rutile O2Ti, neutral Ti vacancy, 24-site supercell, μ_O at the O-rich limit by MACE-MPA-0 (machine-learned potential) (remark: doubtful) → defect formation energy 4.64 eV
Al2GaP3(010) surface [Imm2, no. 44], thickness t = 11.6 Å by GLLB-SC → calculated band gap 2.40 eV
Ge3IrLa [I4mm, no. 107] by r2SCAN+SOC → density of states within about 0.4 eV of the Fermi level 0.292 states/eV per atom
GaAlN2 [Cm], neutral Ga interstitial, 48-atom cell by LDA → net spin moment of the cell 1 μB, largest spin moment on one atom 0.301 μB
o-HfO2 [Pca21, no. 29] by HSEsol → calculated band gap 5.93 eV [measured: HfO2 (phase not stated): band gap 5.8 eV]
hexagonal close-packed Pt(11-20) surface, thickness t = 8.3 Å by PW91 (remark: doubtful: it includes the strain energy of another functional's geometry) → surface energy 1.94 J/m² [measured: Pt (Fm-3m): mean surface energy 2.28 J/m² (solid at melting point)]
C5Si4Sn [P3m1, no. 156], neutral Si vacancy (site 2 of 4), 30-atom host supercell by revPBE (remark: doubtful: the moment doesn't fit the electron count, so bands are partly filled on this k-mesh) → calculated widest gap near the Fermi level 0.490 eV, calculated gap between filled and empty levels 0.000 eV
MoS4W [Pmmn, no. 59], freestanding sheet, 2 layers thick by LDA → electron affinity 4.17 eV
zinc blende GaN, Si on the N site, 1/16 substitution by MACE-MPA-0+D3(BJ) (machine-learned potential) → substitution energy 4.67 eV
PdSiW(001) surface [Pnma, no. 62], thickness t = 14.9 Å by PBE → density of states within about 0.2 eV of the Fermi level 0.526 states/eV per atom
GeSiSn2 [R3m, no. 160] by PET-OMat-S (machine-learned potential) → volume 29.0 Å³ per atom
LuS4Sc3 [Pm-3m, no. 221] by PBE → density of states within about 0.4 eV of the Fermi level 0.515 states/eV per atom, shear modulus (Hill average) 52.63 GPa, Young's modulus (Hill average) 134.2 GPa, highest zone-centre vibration of the computed cell 317.6 cm⁻¹, energy of mixing from ScS and LuS in the Fm-3m structure 3.946 meV/atom, Poisson's ratio (Hill average) 0.275
AlAsBiIn [R3m, no. 160], Ge on the As site, 1/7 substitution by r2SCAN → lattice constant a 4.395 Å, lattice constant c 21.72 Å, mean distance from the doped site to its 4 nearest neighbours 2.576 Å, change in volume per atom 0.064 %
Ge2MoSi2W [Amm2, no. 38] by PBE → density of states within about 0.2 eV of the Fermi level 0.152 states/eV per atom
Hf3S3Se2Te [P31m, no. 157] by PBE+D3(BJ) → calculated band gap 0.24 eV
Cd2STe2Zn [P3m1, no. 156], neutral Te-on-Cd antisite defect (next to 3 S and 1 Te), 24-atom host supercell by PBE+D3(BJ) → calculated widest gap near the Fermi level 0.338 eV, calculated gap between filled and empty levels 0.338 eV
AlO4ScZn(11-20) surface [R3m, no. 160], thickness t = 6.4 Å by PBE → electron affinity 2.63 eV
rock salt HfN(001) surface, thickness t = 13.6 Å by PBE → surface energy 1.43 J/m²
Ag3AlCu3Sn [Pm, no. 6] by r2SCAN → density of states within about 0.4 eV of the Fermi level 0.269 states/eV per atom
antifluorite ORb2 [Fm-3m, no. 225] by PBEsol → lattice constant a 6.701 Å, density 4.127 g/cm³, mean distance to the nearest neighbour 2.902 Å, mean distance from Rb to its 4 nearest neighbours 2.902 Å [measured: a = 6.74 Å (fluorite, X-ray diffraction), density 4 g/cm³ (cubic, 298 K)]
skutterudite CoSb3, neutral Sb-on-Co antisite defect, 32-site supercell, μ_Sb at the Sb-rich limit by PBE → defect formation energy 2.83 eV
HfO8TiZr2(010) surface [Cmmm, no. 65], thickness t = 6.8 Å by PBE → electron affinity 3.87 eV
Au5CuSn6 [R-3, no. 148] by SevenNet-l3i5 (machine-learned potential) → elastic constant C44 15.70 GPa, Poisson's ratio (Hill average) 0.401
CN2Ta3(010) surface [Amm2, no. 38], thickness t = 4.5 Å by PBEsol → calculated band gap 0.00 eV